Ag1 O4 Sc1 Sr2 in P4/mmm / PBEsol / elastic constant C13 41.62 GPa / elastic constant C33 229.2 GPa / elastic constant C44 5.35 GPa / Voigt-Reuss-Hill Poisson ratio ν_VRH 0.365
LiSO3F in C2/m, +0.75% biaxial strain in the (001) plane / CHGNet 0.3.0+D3(BJ) (machine-learned potential) / strain energy per atom 0.200 meV per atom / avg. in-plane stress (+ = tension) 0.330 GPa
Ag1 Cu1 Ni1 Ta1 in I-4m2, constrained to the TaRhNiCu lattice / r2SCAN / magnetization M 0.16 μB per atom
Ga1 Ni2 Pd1 in P4/mmm, (110) in-plane biaxial strain of -1.6% / r2SCAN / perpendicular strain ε_⊥ along the (110) normal 1.439 %
Al5 W1 in R32, under uniaxial strain of +3.6% in the [1-100] direction / r2SCAN / mean atomic volume 15.4 Å3/atom
Mo1 Nb3 Ru4 in P4/mmm / optB88-vdW / N(E) within ~0.2 eV of E_F 1.393 states/eV per atom
H4 La4 S2 Se1 Te1 in C2/m / mBEEF / mean atomic volume 19.8 Å3/atom
Ge1 O8 Si1 Ti2 in I-4m2 / HISS / elastic constant C33 430.0 GPa / elastic constant C44 82.11 GPa / Voigt-Reuss-Hill Poisson ratio ν_VRH 0.347 / longitudinal wave velocity of the polycrystalline aggregate 9.200 km s⁻¹ / polycrystalline transverse sound velocity 4.448 km s⁻¹ / Debye temperature from elastic constants 694.7 K
Zr6IrPd in I4/mmm, on the lattice of Ti6IrPd / PBEsol / phonon-limited basal-plane resistivity at 300 K 21.46 uOhm cm / ρ_c (phonon-limited, 300 K) 42.07 uOhm cm / electron-phonon interaction constant lambda 0.768 / mean free path l_e of conduction electrons at 300 K 3.929 nm
Hf2 S6 Ti1 in P-3m1, (0001) in-plane biaxial strain of -2% / r2SCAN+D3(BJ) / strain energy per atom 9.881 meV per atom / avg. in-plane stress (+ = tension) -3.837 GPa
Ti2SiGe in Pm / MS-PBEl / N(E) within ~0.4 eV of E_F 0.460 states/eV per atom
Al1 Ga3 P2 Sb2 in P3m1 / LDA / N(E) within ~0.2 eV of E_F 0.064 states/eV per atom